First-principles data

According to r2SCAN, Au2SnBi [Cm] has a ΔE relative to the Pmmn configuration of 7.545 meV per atom.
At the r2SCAN+rVV10 level, Sn5Se6 [R-3m] shows an a-axis lattice constant of 4.108 Å, a unit-cell parameter c of 60.13 Å, a density of 6.051 g/cm³ and an average nearest-neighbor distance of 2.835 Å.
According to PBEsol, Cd5Zn2Se7 [R3m] (+0.5% biaxial strain in the (0001) plane) has a volume per atom of 26.7 Å³ per atom.
According to MS-B86bl, CrPtPd6 [P4/mmm] has a density of states N(E) averaged over approximately EF ± 0.2 eV of 1.304 states/eV per atom, a spin polarisation of the electronic states near the Fermi level of 36.75 % and a largest on-site spin moment of 3.103 Bohr magnetons.
At the PBE0 level, RbCaCl3 [P4/mbm] (at the lattice parameters of RbSrCl3) shows a computed energy band gap of 6.79 eV.
At the PBEsol level, Ag3NbSeTe3 [Ima2] shows a ΔE relative to the R3m configuration of 2.773 meV per atom.
At the PET-OMAD-S+D3(BJ) (machine-learned potential) level, V2Se3SH2 [Cm] shows a volume per atom of 13.1 Å³ per atom.
According to r2SCAN, BiNi2GaO6 [R3] has a K0 of 168 GPa.
According to HSE06, HfRh5 [Cmmm] has a density of states N(E) averaged over approximately EF ± 0.2 eV of 0.718 states/eV per atom.
At the PBEsol level, Li2NbVSe4 [P-6m2] shows an a-axis lattice constant of 3.426 Å, a unit-cell parameter c of 13.40 Å, a density of 5.774 g/cm³ and an average nearest-neighbor distance of 2.566 Å.
At the HSE06 level, Sn2PtTe6 [P-3m1] (biaxially strained by -3.6% in the (10-10) plane) shows a density of states N(E) averaged over approximately EF ± 0.2 eV of 0.271 states/eV per atom.
According to MS-PBEl, IrPtAg2Al4 [P4mm] (uniaxial strain ∥ [100]: +1.5%) has a volume per atom of 15.1 Å³ per atom.
At the HSE06 level, Co4Ga [I4/m] (collinear AFM, moments changing sign from one (001) plane to the next) shows a computed energy band gap of 0.00 eV.
At the WC level, SmIr3B [Pm-3m] shows a net magnetic moment μ of 1.01 μ_B/atom.
At the PBEsol+DMFT level, TaTiN [P4/nmm] shows a computed energy band gap of 0.00 eV.
At the vdW-DF-cx level, CaCuFeGe2 [I-4m2] (remark: not the ground state) shows a density of states N(E) averaged over approximately EF ± 0.2 eV of 0.708 states/eV per atom, a spin polarisation of the electronic states near the Fermi level of -30.11 % and a largest on-site spin moment of 1.955 Bohr magnetons.